Calculated properties

crystal  space group  case  method  remark  result
ordered Sn0.75Si0.25O2  P3m1  -  DFT-r2SCAN  -  hole effective mass (harmonic mean over directions) 3.004 m_0
ZrTeS4  C2/m  sheet, 3 layers  rVV10  -  hole effective mass (harmonic mean over directions) 0.229 m_0
AgCoCl3  Cmc2_1  -  r2SCAN+D3(BJ)  not the ground state  hole effective mass (harmonic mean over directions) 2.195 m_0; max. atomic spin moment m_s 2.543 μB
Y3GaCu4O8  C2/m  -  DFT-PBEsol  doubtful  hole effective mass (harmonic mean over directions) 3.844 m_0
ordered Mg0.625Cd0.125Hg0.25Se  Cm  -  DFT-HSE06  -  hole effective mass (harmonic mean over directions) 0.340 m_0; energy of mixing ΔE_mix (reference states: Cd3HgSe4 and Mg3HgSe4, both in space group R3m) 0.291 meV per atom
HfTeSe4  C2/m  two-dimensional (2D) nanosheet, 1 layer  DFT-r2SCAN  -  hole effective mass (harmonic mean over directions) 0.277 m_0
Cs2TiClBr5  I4mm  -  r2SCAN+SOC  -  hole effective mass (harmonic mean over directions) 1.533 m_0
CaMg2S3  Immm  -  DFT-PBEsol  -  hole effective mass (harmonic mean over directions) 0.532 m_0; Hill-averaged shear modulus G_H 46.14 GPa; Hill-averaged Young's modulus 113.7 GPa; isotropic Poisson ratio (VRH) 0.232; polycrystalline longitudinal sound velocity 7.028 km s⁻¹